| crystal | space group | method | remark | magnetic moment per atom [Bohr magnetons per atom] |
|---|---|---|---|---|
| VMoS4F | P-1, no. 2 | r2SCAN+rVV10 | the magnetic order is undecided | 0.21 |
| Be4AlO4N | P3m1, no. 156 | r2SCAN meta-GGA | - | 0.00 |
| calcite-type FeBO3 | R-3c | r2SCAN+U | - | 0.00 |
| Sc3ZrN | P2/m, no. 10 | r2SCAN meta-GGA | the magnetic order is undecided | 0.20 |
| LiAg2VO4 | I-4 | r2SCAN meta-GGA | - | 0.00 |
| V4C3 | I4/mmm, no. 139 | r2SCAN meta-GGA | - | 0.00 |
| SbAs | P2/m | r2SCAN meta-GGA | - | 0.00 |
| Co3Ni2Pd2Cu5 | P4/nmm, no. 129 | r2SCAN meta-GGA | the magnetic order is undecided | 0.58 |
| Pd3V2Se8 | Pbam, no. 55 | r2SCAN meta-GGA | - | 0.00 |
| RhMo2Te4 | P63/mmc, no. 194 | r2SCAN+rVV10 | - | 0.00 |
| Sc3Se3S | P21/m, no. 11 | r2SCAN+rVV10 | - | 0.00 |
| HfSe(P2Se6) | P1 | r2SCAN+rVV10 | - | 0.00 |
| Zr2Ge3 | Fdd2, no. 43 | r2SCAN meta-GGA | - | 0.00 |
| Au2RuTe3 | Cm, no. 8 | r2SCAN+rVV10 | - | 0.00 |
| Ge3N4 (germanium nitride) | Pmn21, no. 31 | r2SCAN meta-GGA | - | 0.00 |
| ScSn2Bi3 | P4/nmm, no. 129 | r2SCAN+rVV10 | - | 0.00 |